Task: estimate the LDA on r²SCAN+rVV10 geometries result for a shorted capacitor of tetragonal (P42/nmc) HfO2 (100) between Rh(110) electrodes (8 cation planes thick, clamped to the polar phase's lattice, pseudocubic indices, fourfold axis in the plane along the polar phase's long axis, fcc Rh strained to fit the film, abrupt single-domain model) (remark: the same calculation in HSE06 missed its lab check).
Answer: average electron Schottky barrier of the top and bottom interfaces 1.85 eV and p-type SBH (average of both contacts) 2.64 eV

Q: What does CCSD(T)//ωB97X-D3(BJ) give for gaseous HfCl2(NH3) (name: amminedichlorohafnium) (remark: not checked against measurements)?
A: The electron affinity (adiabatic, anion in loosely held pieces) is 0.75 eV and the negative-ion vertical detachment energy (ion made up of loosely held fragments) is 1.64 eV.